Computed values

With DFT-HSE06, we obtain for the Ag 3d5/2 core level of AgInS2 (AIS) in Pna21, No. 33 a binding energy from the valence band top of 364.68 eV.
Calculations on the Zn 2p3/2 core level of ZnInAsTe in R3m, No. 160 with DFT-HSE06 yield a binding energy from the valence band top of 1018.69 eV.
With DFT-HSE06, we obtain for the Si 2p3/2 core level of SiO2 (silicon dioxide) in Cc, No. 9 a binding energy from the valence band top of 99.06 eV.
Calculations on the O 1s core level of Te2SO7 in Pmn21 with DFT-HSE06 yield a binding energy from the valence band top of 528.14 eV.
Calculations on the Cu 2p3/2 core level of CuPN2 in I-42d with DFT-HSE06 yield a binding energy from the valence band top of 928.95 eV.
Calculations on the S 2p3/2 core level of MnPS3 (manganese thiophosphate) in C2/m, No. 12 with DFT-HSE06 yield a binding energy from the valence band top of 160.84 eV.
With DFT-HSE06, we obtain for the O 1s core level of MgV2O4 in I41/a, No. 88 a binding energy from the valence band top of 528.28 eV.
With DFT-r2SCAN, we obtain for the O 1s core level of gadolinium orthoaluminate perovskite in Pnma, No. 62 (reference: IrO2, in space group 136) a binding energy from the valence band top of 527.96 eV, a binding energy shift of -2.04 eV, an initial state part of the shift of -3.97 eV and a screening part of the shift of 1.93 eV.
Calculations on the Cd 3d5/2 core level of CdInPS in R3m, No. 160 with DFT-HSE06 yield a binding energy from the valence band top of 402.00 eV.
With DFT-r2SCAN, we obtain for the P 2p core level of GaP (gallium(III) phosphide) (reference: CoP, in space group 62) a binding energy from the valence band top of 127.96 eV, a binding energy shift of -1.54 eV, an initial state part of the shift of -2.02 eV and a screening part of the shift of 0.48 eV.
Calculations on the Hf 4f7/2 core level of Hf7ZrO16 in I-4m2, No. 119 with DFT-HSE06 yield a binding energy from the valence band top of 13.51 eV.
Calculations on the Ga 2p core level of Ga3BN4 in Cm, No. 8 (reference: gallium, in space group 64) with DFT-r2SCAN yield a binding energy from the valence band top of 1115.84 eV, a binding energy shift of -0.56 eV, an initial state part of the shift of -2.00 eV and a screening part of the shift of 1.44 eV.